DFT results

We ran DFT (LDA) on D022 tantalum trialuminide and found that its average DOS within approximately ±0.4 eV of the Fermi level is 0.190 states/eV per atom.

When a neutral Ir antisite on the Al site (Ir_Al) in MgIrAl2 (space group Fm-3m, #225) (supercell of 32 atoms) is calculated with DFT-PBE (remark: doubtful), the average DOS within approximately ±0.4 eV of the Fermi level is 0.352 states/eV per atom.

We ran DFT-PBE on a neutral vacant C site (Va_C) (site 2 of 2) in Zr4C3N (space group R-3m, #166) (supercell of 32 atoms) and found that its average DOS within approximately ±0.4 eV of the Fermi level is 0.239 states/eV per atom.

When Ir3Al4 (space group C2/m, #12) is calculated with DFT-r2SCAN, the average DOS within approximately ±0.4 eV of the Fermi level is 0.440 states/eV per atom.

When a neutral Ta antisite on the Mo site (Ta_Mo) (next to 6 Te) in TaMo3S6Te2 (space group P-6m2, #187) (supercell of 36 atoms) is calculated with DFT (LDA) (remark: doubtful), the average DOS within approximately ±0.4 eV of the Fermi level is 0.313 states/eV per atom.

We ran DFT-PBE on Sc3InN (space group P4/mmm, #123) (with -0.5% equibiaxial strain applied parallel to (001)) and found that its average DOS within approximately ±0.4 eV of the Fermi level is 0.459 states/eV per atom.

When Ge on the Sb site (Ge_Sb) (site 2 of 2) in In3PSb2 (space group P3m1, #156) (25% Ge-doped) is calculated with DFT (LDA), the average DOS within approximately ±0.4 eV of the Fermi level is 0.210 states/eV per atom.

We ran revTPSS on a neutral Al interstitial in BaFe2Al9 (space group P6/mmm) (24-atom cell) and found that its average DOS within approximately ±0.4 eV of the Fermi level is 0.449 states/eV per atom.

When a neutral vacant Ag site (Va_Ag) in Sr2AgAuP2 (space group P-6m2, #187) (supercell of 24 atoms) is calculated with DFT-PBE, the average DOS within approximately ±0.4 eV of the Fermi level is 0.136 states/eV per atom.

We ran DFT-r2SCAN on As on the Si site (As_Si) (site 2 of 4) in Zr2TiPtSi4 (space group Pm, #6) (doped with 25% arsenic, biaxially strained by -2% in the ordered crystal's own (001) plane) (remark: doubtful: the average over energy may be far from the value at the Fermi level itself, and can even change the other way) and found that its average DOS within approximately ±0.4 eV of the Fermi level is 0.476 states/eV per atom.

When CoNiAl2 (space group P4/mmm, #123) is calculated with DFT-PBEsol, the average DOS within approximately ±0.4 eV of the Fermi level is 0.551 states/eV per atom.

We ran RPBE on Ni3RhCu2Al2 (space group Fmm2, #42) and found that its average DOS within approximately ±0.4 eV of the Fermi level is 0.694 states/eV per atom.

We ran optB86b-vdW on a neutral Ge interstitial in SnGe3 (space group P3m1) (36-atom cell) and found that its average DOS within approximately ±0.4 eV of the Fermi level is 0.176 states/eV per atom.

When Hf3Ti3O (space group Cm, #8) is calculated with DFT (LDA), the average DOS within approximately ±0.4 eV of the Fermi level is 0.877 states/eV per atom.

We ran DFT-PBEsol on Pt3Ge2 (space group Cmcm, #63) and found that its average DOS within approximately ±0.4 eV of the Fermi level is 0.381 states/eV per atom.

When FeCoPtNi (space group R3m, #160) is calculated with DFT-r2SCAN, the average DOS within approximately ±0.4 eV of the Fermi level is 0.958 states/eV per atom, the spin polarisation near the Fermi level is -70.25 % and the highest spin moment of any atom is 3.042 μ_B.

When Mg14MoGa (space group Amm2, #38) is calculated with AM05, the average DOS within approximately ±0.4 eV of the Fermi level is 0.543 states/eV per atom.

We ran optB88-vdW on a 2D form of WMoAs2I2 and found that its average DOS within approximately ±0.4 eV of the Fermi level is 0.460 states/eV per atom.

When B on the Al site (B_Al) (next to 4 Ag and 8 Al) in Ag3Al4 (space group I4/mmm, #139) (on 1 of 20 sublattice sites) is calculated with DFT (LDA), the average DOS within approximately ±0.4 eV of the Fermi level is 0.333 states/eV per atom.

We ran RPBE on a neutral W antisite on the Mo site (W_Mo) in ordered W0.5Mo0.5 (space group Cmme, #67) (supercell of 36 atoms) and found that its average DOS within approximately ±0.4 eV of the Fermi level is 0.530 states/eV per atom.

We ran PBE+D3(BJ) on Ga3AlN2As2 (space group Cmm2, #35) (remark: doubtful) and found that its average DOS within approximately ±0.4 eV of the Fermi level is 0.110 states/eV per atom.

When B on the C site (B_C) (next to 3 Si and 1 Sn) in GeSiCSn (space group Pm, #6) (8.33% B-doped) is calculated with DFT-PBEsol, the average DOS within approximately ±0.4 eV of the Fermi level is 0.079 states/eV per atom.

We ran DFT-PBEsol on KNa3In2Al2 (space group P-4m2, #115) and found that its average DOS within approximately ±0.4 eV of the Fermi level is 0.223 states/eV per atom and its E_mix (ref. Na2InAl and K2InAl, both F-43m) is 18.39 meV/atom.

When a neutral Hf vacancy in TiHfCN (space group R3m) (28-atom cell) is calculated with DFT-PBE, the average DOS within approximately ±0.4 eV of the Fermi level is 0.203 states/eV per atom.

When Li7Sn2 (space group Cmmm, #65) is calculated with DFT-PBE, the average DOS within approximately ±0.4 eV of the Fermi level is 0.160 states/eV per atom.

We ran DFT-PBE on Bi on the S site (Bi_S) in shandite-type Rh3Sn2S2 (on 1 of 8 sublattice sites) (remark: doubtful) and found that its average DOS within approximately ±0.4 eV of the Fermi level is 0.461 states/eV per atom.

When C on the N site (C_N) (site 3 of 3) in ordered Hf0.6Zr0.4N (space group Immm, #71) (10% C-doped) is calculated with DFT-r2SCAN, the average DOS within approximately ±0.4 eV of the Fermi level is 0.286 states/eV per atom.

We ran DFT-PBE on a neutral Ga self-interstitial (Ga_i) in MnGa4 (space group Im-3m, #229) (supercell of 30 atoms) and found that its average DOS within approximately ±0.4 eV of the Fermi level is 0.403 states/eV per atom, its spin polarisation near the Fermi level is 4.75 %, its net μ_spin per cell is 0.724 μ_B and its highest spin moment of any atom is 1.571 μ_B.

We ran vdW-DF-C09 on Si substituting for Ga in YTi2Ga4 (space group I4/mmm) (6.25% Si) and found that its average DOS within approximately ±0.4 eV of the Fermi level is 0.763 states/eV per atom.

We ran PBE+D3 on B on the C site (B_C) (next to 3 Si and 1 Sn) in Sn2Si3C4Ge (space group P3m1, #156) (on 1 of 16 sublattice sites) and found that its average DOS within approximately ±0.4 eV of the Fermi level is 0.064 states/eV per atom.

When NiZnAl4 (space group I422, #97) is calculated with DFT-r2SCAN, the average DOS within approximately ±0.4 eV of the Fermi level is 0.353 states/eV per atom.

When kotulskite (palladium monotelluride) (space group P6_3/mmc, #194) is calculated with DFT-PBEsol, the average DOS within approximately ±0.4 eV of the Fermi level is 0.491 states/eV per atom.